DFT results

At the PBE+D3(BJ) level, neutral In(Se) in In₄Te₂SeS (space group P3m1) (32-atom host supercell) shows an avg. 1NN radial relaxation around the defect (+ outward, − inward) of 0.013 Å and a greatest distance moved by any host atom of 0.168 Å.
At the SevenNet-0 (machine-learned potential) level, N(O) (site 2 of 3) in thortveitite-type Cd₂As₂O₇ (space group C2/m) (site fraction 1/21) shows a substitution energy of 4.0 eV.
At the r2SCAN level, the (010) face of CaSb₂ (space group P2₁/m) (8.6 Å thick film) shows a surface formation energy of 0.5 J/m².
At the PBE level, the (100) surface of CaMnSi (space group P4/nmm) (3.9 Å film) shows a net magnetization of 1.1 Bohr magnetons per atom.